With LDA, we obtain for bismuth on the titanium site in anti-CdI2-type Ti₂O [P-3m1, trigonal] (1 in 18) (remark: doubtful: it includes the strain energy of another functional's geometry) a substitution energy of 3.7 eV.

With r2SCAN, we obtain for tin on the gallium site in SrAg₃Ga₂ [P6/mmm, hexagonal] (1 in 12) a substitution energy of 0.2 eV.

Calculations on tin on the antimony site in BiSbAs₂ [R3m, rhombohedral] (1 in 7) with r2SCAN (remark: doubtful: it includes the strain energy of another functional's geometry) yield a substitution energy of -0.2 eV.

With vdW-DF2, we obtain for Pb substituting for Ag (site 1 of 2) in Ag3PSe4 [I-42m] (1 in 12) a substitution energy of -0.2 eV.

Calculations on nickel on the cobalt site in Ru₃CoAl₄ [P4/mmm, tetragonal] (1 in 4) with PBEsol yield a substitution energy of -0.3 eV.

Calculations on Tl substituting for Sn in alpha-SnO [P4/nmm] (1 in 16) with HSE06 (remark: doubtful: it includes the strain energy of another functional's geometry) yield a substitution energy of 0.7 eV.

Calculations on lead on the indium site in InGaAl₄Sb₆ [Pm, monoclinic] (1 in 4) with r2SCAN (remark: doubtful) yield a substitution energy of 1.2 eV.

Calculations on zinc on the germanium site (9-fold site) in BaPd₆Ge₄ [P-6m2, hexagonal] (1 in 12) with r2SCAN yield a substitution energy of -0.1 eV.